{"compound": "stannite SnCdCu2Se4", "method": "SevenNet-l3i5 (machine-learned potential)", "remark": "without LO-TO splitting", "highest zone-center phonon [cm-1]": 213}
{"compound": "palladium oxide (Pd3O4)", "space_group": "Cmmm", "method": "GAM", "volume [Å³/atom]": 13.4}
{"compound": "SnS2", "space_group": "R-3m", "method": "PET-MAD-S 1.6+D3(BJ) (machine-learned potential)", "lowest optical phonon at the zone centre (negative if imaginary) [cm⁻¹]": 24.30}
{"compound": "scandium magnesium silicide (Sc2MgSi2)", "space_group": "P4/mbm", "method": "hybrid DFT (HSE06)", "remark": "doubtful", "density of states within about 0.2 eV of the Fermi level [states/eV per atom]": 0.242}
{"compound": "FeCo2NiN", "space_group": "P4/mmm", "method": "DFT (PBEsol)", "lowest optical phonon at the zone centre (negative if imaginary) [cm⁻¹]": 94.31}
{"compound": "Al2GaB2P5", "space_group": "Cm", "system": "+3% uniaxial strain along [010]", "method": "hybrid DFT (HSE06)", "longest distance from Ga to its first shell of neighbours [Å]": 2.350, "mean transverse strain [%]": -0.491}
{"compound": "Cs3KRb2Au3Cl3", "space_group": "Cm", "method": "DFT (PBEsol)", "mean electronic relative permittivity": 3.190, "long-wavelength refractive index (mean over directions)": 1.786}
{"compound": "scheelite-type WCaO4", "method": "DFT (r2SCAN)", "lowest optical phonon at the zone centre (negative if imaginary) [cm⁻¹]": 84.66}
{"compound": "Cd4SSeTe2", "space_group": "P-42m", "system": "+4.5% shear strain between [001] and [100]", "method": "DFT (r2SCAN)", "energy relative to the unstrained cell [meV/atom]": 3.963, "shear stress [GPa]": 0.913}
{"compound": "CaKI2Br", "space_group": "P1", "system": "+1% biaxial strain in the (001) plane", "method": "DFT (r2SCAN)", "static dielectric constant": 5.9}
{"compound": "SrMg2Sn2 intermetallic", "space_group": "I4/mmm", "system": "+2.4% uniaxial strain along [110]", "method": "vdW-DF-cx", "density of states within about 0.2 eV of the Fermi level [states/eV per atom]": 0.366, "energy relative to the unstrained cell [meV/atom]": 2.194, "uniaxial stress, positive in tension [GPa]": 1.024}
{"compound": "Au2BrI", "space_group": "P-42_1m", "system": "-0.5% uniaxial strain along [110]", "method": "HSE06+D3(BJ)", "computed band gap [eV]": 2.65}
{"compound": "HfTiNbGa intermetallic", "space_group": "P4mm", "method": "DFT (r2SCAN)", "formation energy [eV/atom]": -0.28}
{"compound": "K4HClBr2", "space_group": "P2/m", "method": "SOGGA", "volume [Å³/atom]": 31.1}
{"compound": "MnMo2S2Se4", "space_group": "P3m1", "method": "r2SCAN+rVV10", "remark": "not the ground state; without LO-TO splitting", "highest zone-center phonon [cm-1]": 353}
{"compound": "LaNiAl3 intermetallic", "space_group": "I-4m2", "method": "DFT (PBEsol)", "density of states within about 0.2 eV of the Fermi level [states/eV per atom]": 0.599}
{"compound": "yttrium gallium selenide (YGaSe3)", "space_group": "P3m1", "system": "on the lattice of YInSe3", "method": "HSE06+D3(BJ)", "computed smallest direct gap [eV]": 0.778}
{"compound": "beryllium cadmium zinc telluride (Be2CdZn2Te5)", "space_group": "R3m", "method": "hybrid DFT (HSE06)", "computed smallest direct gap [eV]": 2.353, "hole mass (harmonic mean over directions) [m_e]": 0.374}
{"compound": "La2YFe3Si6", "space_group": "C2/m", "method": "DFT (r2SCAN)", "mean distance from Fe to its 6 nearest neighbours [Å]": 2.331}
{"compound": "Ge3Sb4", "space_group": "Fd-3m", "method": "DFT (PBEsol)", "volume [Å³/atom]": 27.9}
{"compound": "Sr2CaLaIr intermetallic", "space_group": "P4/mmm", "method": "PET-MAD-S 1.6 (machine-learned potential)", "remark": "without LO-TO splitting", "highest zone-center phonon [cm-1]": 150}
{"compound": "TaNbCN", "space_group": "Pmma", "method": "AM05", "density of states within about 0.2 eV of the Fermi level [states/eV per atom]": 0.441}
{"compound": "InMo4B2P", "space_group": "P-6m2", "method": "MACE-MPA-0 (machine-learned potential)", "lowest optical phonon at the zone centre (negative if imaginary) [cm⁻¹]": 67.15}
{"compound": "SrPdH2", "space_group": "R-3m", "system": "on the lattice of BaPdH2", "method": "PET-OMat-S (machine-learned potential)", "lowest optical phonon at the zone centre (negative if imaginary) [cm⁻¹]": 74.27}
{"compound": "Sc3Zr2TiCo6 intermetallic", "space_group": "Cmmm", "method": "DFT (PBEsol)", "lowest optical phonon at the zone centre (negative if imaginary) [cm⁻¹]": 105.2}
{"compound": "AlB2-type Ga2Ba", "space_group": "P6/mmm", "method": "DFT (PBEsol)", "remark": "without LO-TO splitting", "highest zone-center phonon [cm-1]": 199}
{"compound": "CsCaP", "space_group": "P4/nmm", "system": "-0.5% biaxial strain in the (001) plane", "method": "PBEsol+SOC", "computed band gap [eV]": 1.63}
{"compound": "CdBa2C3N6", "space_group": "C2/m", "method": "hybrid DFT (HSE06)", "computed band gap [eV]": 3.75}
{"compound": "BaCuNiGa", "space_group": "R3m", "method": "DFT (LDA)", "density of states within about 0.2 eV of the Fermi level [states/eV per atom]": 0.698, "mean Fermi velocity [10⁵ m/s]": 4.288}
{"compound": "TiAsPS6", "space_group": "R3", "method": "optB88-vdW", "highest zone-centre vibration of the computed cell [cm⁻¹]": 511.7}
{"compound": "Sc2PtAg intermetallic", "space_group": "P4/mmm", "method": "MACE-MPA-0 (machine-learned potential)", "lowest optical phonon at the zone centre (negative if imaginary) [cm⁻¹]": 72.22}
{"compound": "Sr2SiO4", "space_group": "I4/mmm", "method": "DFT (r2SCAN)", "static dielectric constant": 17.4}